{"compound": "CuBO2", "space_group": "Fddd", "method": "r2SCAN meta-GGA", "theoretical density [g/cm3]": 2.98, "energy above the convex hull of competing phases [meV atom⁻¹]": 309, "cohesive energy E_c [eV per atom]": 5.46}
{"compound": "CaAl₂S₄ (calcium aluminum sulfide)", "space_group": "I422", "method": "r2SCAN meta-GGA", "theoretical density [g/cm3]": 2.39, "energy above the convex hull of competing phases [meV atom⁻¹]": 41, "cohesive energy E_c [eV per atom]": 4.61}
{"compound": "Al3AsS3", "space_group": "P3m1", "method": "r2SCAN+rVV10", "theoretical density [g/cm3]": 2.94, "energy above the convex hull of competing phases [meV atom⁻¹]": 93, "cohesive energy E_c [eV per atom]": 4.34}
{"compound": "CsBiWO₆ (cesium bismuth tungsten oxide)", "space_group": "Pnma", "method": "r2SCAN meta-GGA", "theoretical density [g/cm3]": 6.97, "energy above the convex hull of competing phases [meV atom⁻¹]": 39, "cohesive energy E_c [eV per atom]": 4.92}
{"compound": "RbMo₂O₄ (rubidium molybdenum oxide)", "space_group": "P2₁/m", "method": "r2SCAN meta-GGA", "theoretical density [g/cm3]": 5.69, "energy above the convex hull of competing phases [meV atom⁻¹]": -16, "cohesive energy E_c [eV per atom]": 5.40}
{"compound": "Cs₃Pd₆Tl₂Pb₂Sn₂", "space_group": "P3̄m1", "method": "r2SCAN+rVV10", "theoretical density [g/cm3]": 6.63, "energy above the convex hull of competing phases [meV atom⁻¹]": 133, "cohesive energy E_c [eV per atom]": 3.42, "DOS at E_F [per eV per atom]": 0.70}
{"compound": "CdI2-type HfSe₂", "method": "r2SCAN+rVV10", "theoretical density [g/cm3]": 7.38, "energy above the convex hull of competing phases [meV atom⁻¹]": -212, "cohesive energy E_c [eV per atom]": 5.58, "expt.": "density 7.46 g/cm³"}
{"compound": "TlSbO₃", "space_group": "Fd3̄m", "method": "r2SCAN+rVV10", "theoretical density [g/cm3]": 8.41, "cohesive energy E_c [eV per atom]": 4.12}
{"compound": "GaS (gallium sulfide)", "space_group": "P4₂/m", "method": "r2SCAN+rVV10", "theoretical density [g/cm3]": 2.50, "energy above the convex hull of competing phases [meV atom⁻¹]": 45, "cohesive energy E_c [eV per atom]": 3.78, "expt.": "GaS (hexagonal (lamellar), P63/mmc): density 3.86 g/cm³"}
{"compound": "SrTa4C4", "space_group": "I4/m", "method": "DFT (PBEsol)", "theoretical density [g/cm3]": 11.47, "energy above the convex hull of competing phases [meV atom⁻¹]": 182, "DOS at E_F [per eV per atom]": 0.33}
{"compound": "ThCo", "space_group": "Pm-3m", "method": "r2SCAN meta-GGA", "theoretical density [g/cm3]": 11.05, "energy above the convex hull of competing phases [meV atom⁻¹]": 135, "cohesive energy E_c [eV per atom]": 5.37, "DOS at E_F [per eV per atom]": 0.63}
{"compound": "LaSbSe", "space_group": "P4/nmm", "method": "r2SCAN+rVV10", "theoretical density [g/cm3]": 6.75, "energy above the convex hull of competing phases [meV atom⁻¹]": -120, "cohesive energy E_c [eV per atom]": 5.02, "DOS at E_F [per eV per atom]": 0.08}
{"compound": "BiSb₃O₆", "space_group": "P4₃32", "method": "r2SCAN+rVV10", "theoretical density [g/cm3]": 6.52, "energy above the convex hull of competing phases [meV atom⁻¹]": 23, "cohesive energy E_c [eV per atom]": 4.22}
{"compound": "Ga₄BN₅", "space_group": "P4̄m2", "method": "r2SCAN meta-GGA", "theoretical density [g/cm3]": 5.10, "energy above the convex hull of competing phases [meV atom⁻¹]": 178, "cohesive energy E_c [eV per atom]": 4.77}
{"compound": "CaNi₂Si₂ (calcium nickel silicide)", "space_group": "I4/mmm", "method": "r2SCAN meta-GGA", "theoretical density [g/cm3]": 4.69, "energy above the convex hull of competing phases [meV atom⁻¹]": -44, "cohesive energy E_c [eV per atom]": 4.80, "DOS at E_F [per eV per atom]": 0.54}
{"compound": "intermetallic TiCoRu₂Al₂", "space_group": "P3m1", "method": "r2SCAN meta-GGA", "theoretical density [g/cm3]": 7.67, "energy above the convex hull of competing phases [meV atom⁻¹]": 10, "cohesive energy E_c [eV per atom]": 5.60, "DOS at E_F [per eV per atom]": 0.42}